Task: estimate the r²SCAN result for La2N2S [C2/c].
Answer: elastic constant (C46) -13.2 GPa

Q: What does r²SCAN give for Mg2InN [P63/mmc, #194]?
A: The reflectance (450 nm) is 59 %, the reflectance (550 nm) is 67 %, the reflectance (633 nm) is 69 % and the reflectance (650 nm) is 69 %.

Q: What does r²SCAN give for CsC2N5 [C2/c, #15]?
A: The bulk over shear modulus is 2.33, the longitudinal sound speed is 2.92 km/s, the transverse sound speed is 1.53 km/s, the mean sound speed is 1.71 km/s, the Debye temperature is 196 K and the minimum lattice thermal conductivity is 0.50 W/(m K).

Task: estimate the r²SCAN result for ThCu4Al8 [I4/mmm, #139].
Answer: bulk modulus 115 GPa